DFT results

Crystal; System; Theory; Remark; Thermochemical threshold energy at 0 K [eV]
gas-phase dissociative ionization e⁻ + TiCl3(NMe2) → TiCl2(NMe2)⁺ + Cl + 2 e⁻; -; B2GP-PLYP-D3(BJ)//ωB97X-D3(BJ); not checked against measurements; 11.66
dissociative (e,2e) ionization of gas-phase Ta(NH₂) to NH₂⁺ and neutral Ta; -; r²SCAN-D4//ωB97X-D3(BJ); "not checked against measurements; an atom's spin-orbit lowering may be too small"; 15.20
gas-phase ion-pair formation e⁻ + ZrCl3(Me-amd) → ZrCl2(Me-amd)⁺ + Cl⁻ + e⁻; Me-amd: N,N'-dimethylacetamidinato; ωB97M-V//ωB97X-D3(BJ); not checked against measurements; 7.04
gas-phase ion-pair formation e⁻ + InMe2Et → InMe2⁺ + C2H5⁻ + e⁻; -; ωB97M-V//ωB97X-D3(BJ); not checked against measurements; 8.55
F⁻ production by DEA to gas-phase PdF₄ with PdF₃ as the neutral fragment; -; CCSD(T)//ωB97X-D3(BJ); not checked against measurements; -1.88
the gas-phase ion-pair formation e⁻ + SnMeBr → SnBr⁺ + CH3⁻ + e⁻; -; ωB97M-V//ωB97X-D3(BJ); not checked against measurements; 9.39
gas-phase dissociative ionization e⁻ + SeH(OMe) → SeH⁺ + OCH3 + 2 e⁻; -; PBE0-D3(BJ)//ωB97X-D3(BJ); not checked against measurements; 11.79
the gas-phase dissociative electron attachment e⁻ + SiH3(StBu) → SiH2(StBu) + H⁻; -; ωB97M-V//ωB97X-D3(BJ); not checked against measurements; 3.04